DFT results

DFT (r2SCAN) gives Cd$_2$ZnSe$_3$ in Cc (remark: doubtful) a total (electronic + ionic) dielectric constant of 10.
DFT (r2SCAN) gives SrZnC$_2$O$_6$ in R$\bar{3}$ a total (electronic + ionic) dielectric constant of 11.
DFT-PBEsol gives Li2GeI4 in C2/m a total (electronic + ionic) dielectric constant of 24.
DFT (r2SCAN) gives Na2AlGaSe4 in I-42m a total (electronic + ionic) dielectric constant of 13.
DFT-PBEsol predicts that HfTiSn$_2$C$_4$ in P3m1 (under biaxial strain of -3% in the (11$\bar{2}$0) plane) (remark: doubtful) has a total (electronic + ionic) dielectric constant of 19.
DFT-PBEsol predicts that BiAlF$_6$ in R$\bar{3}$ has a total (electronic + ionic) dielectric constant of 8.
DFT-PBEsol predicts that β-B$_2$O$_3$ has a total (electronic + ionic) dielectric constant of 6. In experiments on B2O3 (amorphous), the static permittivity is 3.2 (trace sodium oxide impurity).
r²SCAN+D3(BJ) predicts that BaMgBiF in P4/nmm (under biaxial strain of -2% in the (001) plane) has a total (electronic + ionic) dielectric constant of 14.
DFT (r2SCAN) predicts that RbZnGaBr6 in P312 (on the lattice of RbZnInBr6) has a total (electronic + ionic) dielectric constant of 10.
DFT-PBEsol predicts that Rb$_2$K$_2$BeAsP in R3m (uniaxial strain ε = -3% along [11$\bar{2}$0]) (remark: doubtful) has a total (electronic + ionic) dielectric constant of 8.
r²SCAN+D4 predicts that Al3BN4 in P-43m (-0.5% biaxial strain in the (110) plane) has a total (electronic + ionic) dielectric constant of 9.
DFT-PBEsol gives Al$_3$GaP$_2$As$_2$ in Amm2 (uniaxial strain ε = -1.6% along [100]) (remark: doubtful) a total (electronic + ionic) dielectric constant of 12.
r²SCAN+D3(BJ) predicts that K$_2$PF$_5$ in I4mm has a total (electronic + ionic) dielectric constant of 7.
DFT (r2SCAN) gives NaSr$_2$CsCl$_6$ in R3 a total (electronic + ionic) dielectric constant of 7.
DFT (r2SCAN) gives MgZnSSe in P$\bar{4}$m2 (under biaxial strain of +1% in the (001) plane) a total (electronic + ionic) dielectric constant of 8.
DFT (r2SCAN) gives Ca$_2$Zn$_4$S$_2$TeSe$_3$ in C2 a total (electronic + ionic) dielectric constant of 9.
r²SCAN+D4 predicts that NaGaH$_4$ in F$\bar{4}$3m has a total (electronic + ionic) dielectric constant of 19.
DFT-PBEsol predicts that LiNbO3-type ZnTiO$_3$ in R3c (uniaxial strain ε = -1.5% along [0001]) has a total (electronic + ionic) dielectric constant of 39. In experiments on unstrained ZnTiO3 (ilmenite, R-3), the static permittivity is 19 (ceramic, microwave, 10 GHz).
DFT-PBEsol predicts that GaSbO$_3$ in R3m (pressurized to 1.5 GPa) has a total (electronic + ionic) dielectric constant of 18.
DFT-PBEsol predicts that LiSrAs in P$\bar{6}$m2 (remark: doubtful) has a total (electronic + ionic) dielectric constant of 21.
DFT (r2SCAN) predicts that YLu$_3$O$_8$ in Cm has a total (electronic + ionic) dielectric constant of 11.
DFT-PBEsol predicts that YAlO$_3$ in Imma (-3% strain along the [100] axis, no transverse cell relaxation) has a total (electronic + ionic) dielectric constant of 19. In experiments on unstrained YAlO3 (orthorhombic, Pnma), the static permittivity is 16 (at 1 MHz).
DFT-PBEsol gives Ga$_5$P$_3$Se$_3$ in Pmm2 (remark: doubtful) a total (electronic + ionic) dielectric constant of 12.
DFT-PBEsol gives MgCdGe$_2$P$_3$As in P1 (uniaxial strain ε = +1.5% along [010]) (remark: doubtful) a total (electronic + ionic) dielectric constant of 14.